When Rb2PbTe2 (space group Ibam) is calculated with HSE12, the computed band gap Eg is 2.08 eV. We ran DFT (PBEsol) on PdTi (space group #221) (at p = 16 GPa) and found that its computed band gap Eg is 0.00 eV. When double perovskite Ba2ZnMoO6 is calculated with hybrid DFT (HSE06), the computed band gap Eg is 3.74 eV. We ran DFT (r2SCAN) on B5N3As2 (space group Cm) (-1% biaxial strain in the (001) plane) (remark: doubtful: the gap is so narrow that the bands may be crossed or inverted) and found that its computed band gap Eg is 0.12 eV. We ran DFT (LDA) on Zr5Te4 (space group I4/m) and found that its computed band gap Eg is 0.00 eV. We ran HSEsol on BaPb2P2O8 (space group #160) and found that its computed band gap Eg is 4.85 eV. When MoWCoNi2Si4 (space group #5) (at p = 16 GPa) is calculated with r2SCAN+SOC, the computed band gap Eg is 0.00 eV. When ordered Sn0.5Ge0.5GaP2 (space group #42) is calculated with hybrid DFT (HSE06), the computed band gap Eg is 0.00 eV.